Calculated properties

At the GFN1-xTB (tight binding) level, Ag$_{2}$I$_{4}$Te (space group I4/m) (under biaxial strain of -1.6% in the (100) plane) shows an elastic strain energy of 1.788 meV atom⁻¹ and a mean biaxial stress (tension positive) of -0.507 GPa. According to non-SCC DFTB (tight binding), orthorhombic tridymite (O$_{2}$Si) (space group C222$_{1}$) (under biaxial strain of -2% in the (100) plane) has an elastic strain energy of 3.329 meV atom⁻¹ and a mean biaxial stress (tension positive) of -1.983 GPa. At the rSCAN level, Al$_{2}$AsSb (space group P-4m2) (under biaxial strain of +2.4% in the (001) plane) shows an elastic strain energy of 9.018 meV atom⁻¹ and a mean biaxial stress (tension positive) of 2.271 GPa. According to PBEsol, AlCdGaSSe$_{3}$ (space group P1) (under biaxial strain of -1% in the (001) plane) has an elastic strain energy of 0.652 meV atom⁻¹ and a mean biaxial stress (tension positive) of -0.434 GPa. According to MACE-MPA-0 (machine-learned potential), C$_{4}$SiTaTi$_{2}$ (space group P3m1) (under uniaxial strain of -2.4% in the [0001] direction, other dimensions fixed) has an elastic strain energy of 6.226 meV atom⁻¹ and a longitudinal stress in uniaxial tension (+) or compression (−) of -6.514 GPa. At the LDA level, Sn2PtS3Se3 (space group P3m1) (-2.4% uniaxial strain along [0001]) (remark: doubtful: it relaxed to a cell whose proportions differ from the given one's by over 8%) shows an elastic strain energy of 1.307 meV atom⁻¹ and a longitudinal stress in uniaxial tension (+) or compression (−) of -0.842 GPa. At the PET-OMAD-S+D3(BJ) (machine-learned potential) level, GeO$_{4}$Ti (space group I-4m2) (under biaxial strain of +2.4% in the (001) plane) shows an elastic strain energy of 10.77 meV atom⁻¹ and a mean biaxial stress (tension positive) of 6.468 GPa. According to revTPSS, GeSi (space group P6$_{3}$mc) (under biaxial strain of +1% in the (10-10) plane) has an elastic strain energy of 2.402 meV atom⁻¹ and a mean biaxial stress (tension positive) of 1.786 GPa. According to TPSS, Ge$_{2}$Se$_{5}$Sn$_{4}$Te (space group P3m1) (biaxially strained by -1.5% in the (11-20) plane, cell otherwise fixed) has an elastic strain energy of 3.712 meV atom⁻¹ and a mean biaxial stress (tension positive) of -1.553 GPa. At the rev-vdW-DF2 level, BN (space group P-6m2) (-4.5% axial strain in the [1-100] direction) shows an elastic strain energy of 49.89 meV atom⁻¹ and a longitudinal stress in uniaxial tension (+) or compression (−) of -40.50 GPa. According to PBEsol, Al$_{3}$As$_{4}$B$_{3}$Sb$_{2}$ (space group P3m1) (under biaxial strain of +1.5% in the (0001) plane) (remark: doubtful: the k-mesh, or the interpolation on it, may be too coarse) has an elastic strain energy of 2.479 meV atom⁻¹ and a mean biaxial stress (tension positive) of 1.572 GPa. According to PBEsol, Ca$_{4}$SeTe$_{3}$ (space group Cmmm) (-3% axial strain in the [010] direction) has an elastic strain energy of 8.994 meV atom⁻¹ and a longitudinal stress in uniaxial tension (+) or compression (−) of -3.429 GPa. According to PBEsol+D3, gamma-InSe (space group R3m) (shear strain of +3% between the [1-100] and [0001] directions) has an elastic strain energy of 1.173 meV atom⁻¹ and a σ$_{shear}$ of 0.452 GPa. At the r2SCAN+D3(BJ)-ATM level, anatase O$_{2}$Ti (space group I4$_{1}$/amd) (shear strain of +1.5% between the [001] and [100] directions) shows an elastic strain energy of 0.402 meV atom⁻¹ and a σ$_{shear}$ of 0.745 GPa. According to MACE-MPA-0 (machine-learned potential), GeMn$_{2}$ (space group P6$_{3}$/mmc) (shear strain of +4.5% between the [0001] and [11-20] directions) has an elastic strain energy of 3.080 meV atom⁻¹ and a σ$_{shear}$ of 1.673 GPa. At the PBEsol level, BeS$_{5}$Zn$_{4}$ (space group I-4m2) (under biaxial strain of +1.2% in the (001) plane) shows an elastic strain energy of 1.654 meV atom⁻¹ and a mean biaxial stress (tension positive) of 1.203 GPa. According to r2SCAN, AlN$_{2}$Sc (space group P4/mmm) (biaxially strained by +3.6% in the (001) plane, cell otherwise fixed) has an elastic strain energy of 38.99 meV atom⁻¹ and a mean biaxial stress (tension positive) of 15.98 GPa. At the r2SCAN level, AsGa$_{4}$N$_{3}$ (space group P3m1) (under biaxial strain of +3% in the (10-10) plane) (remark: doubtful) shows an elastic strain energy of 18.84 meV atom⁻¹. At the HSE12s level, CGeSi$_{10}$ (space group P3m1) (under biaxial strain of -3% in the (0001) plane) shows an elastic strain energy of 25.68 meV atom⁻¹ and a mean biaxial stress (tension positive) of -8.051 GPa. According to rigid-ion Morse (force field), n = 2 Ruddlesden–Popper O$_{7}$Sr$_{3}$Ti$_{2}$ (shear strain of +0.75% between the [100] and [001] directions) has an elastic strain energy of 0.147 meV atom⁻¹ and a σ$_{shear}$ of 0.487 GPa. At the mBEEF level, CdMgS$_{4}$Zn$_{2}$ (space group P-42m) (under biaxial strain of -1% in the (001) plane) shows an elastic strain energy of 1.800 meV atom⁻¹ and a mean biaxial stress (tension positive) of -1.588 GPa. According to r2SCAN+D3(BJ)-ATM, Ge$_{2}$O$_{7}$ScY (space group C2) (under biaxial strain of -0.8% in the (001) plane) has an elastic strain energy of 1.045 meV atom⁻¹ and a mean biaxial stress (tension positive) of -1.615 GPa. According to rVV10, Bi$_{3}$O$_{2}$S$_{3}$ (space group I4/mmm) (+1.5% axial strain in the [100] direction) has an elastic strain energy of 1.325 meV atom⁻¹ and a longitudinal stress in uniaxial tension (+) or compression (−) of 1.313 GPa. According to PET-OMat-S+D3(BJ) (machine-learned potential), 1T-HfS$_{2}$ (space group P-3m1) (+0.75% axial strain in the [11-20] direction) has an elastic strain energy of 0.487 meV atom⁻¹ and a longitudinal stress in uniaxial tension (+) or compression (−) of 0.953 GPa. According to PBEsol, AlInMo$_{2}$O$_{8}$ (space group P-3m1) (under biaxial strain of +1% in the (0001) plane) has an elastic strain energy of 1.650 meV atom⁻¹ and a mean biaxial stress (tension positive) of 1.637 GPa. According to r2SCAN, zinc-blende InP (space group F-43m) (shear strain of +2.4% between the [110] and [001] directions) has an elastic strain energy of 2.149 meV atom⁻¹ and a σ$_{shear}$ of 1.114 GPa. According to HSE12+SOC, Ag$_{2}$CdPbS$_{2}$Se$_{2}$ (space group Fmm2) (shear strain of +2.4% between the [100] and [010] directions) has an elastic strain energy of 0.370 meV atom⁻¹ and a σ$_{shear}$ of 0.182 GPa. At the optB88-vdW level, rhombohedral BaO$_{3}$Ti (under uniaxial strain of +2.25% in the [11-20] direction, other dimensions fixed) shows an elastic strain energy of 4.737 meV atom⁻¹ and a longitudinal stress in uniaxial tension (+) or compression (−) of 4.921 GPa. According to MACE-MPA-0 (machine-learned potential), AuLaO$_{2}$S (space group P2$_{1}$) (biaxially strained by -3.6% in the (001) plane, cell otherwise fixed) has an elastic strain energy of 16.52 meV atom⁻¹ and a mean biaxial stress (tension positive) of -3.899 GPa. According to r2SCAN, MgSe$_{3}$TeZn$_{3}$ (space group Amm2) (under biaxial strain of -3% in the (001) plane) has an elastic strain energy of 10.26 meV atom⁻¹ and a mean biaxial stress (tension positive) of -2.249 GPa. At the PBEsol+D3 level, LiZnP (space group F-43m) (-2% biaxial strain in the (111) plane) shows an elastic strain energy of 6.702 meV atom⁻¹ and a mean biaxial stress (tension positive) of -3.753 GPa. According to r2SCAN+D3(BJ)-ATM, AgCdCuS$_{3}$SeSn (space group P1) (under biaxial strain of +1.5% in the (010) plane) has an elastic strain energy of 2.262 meV atom⁻¹ and a mean biaxial stress (tension positive) of 1.037 GPa.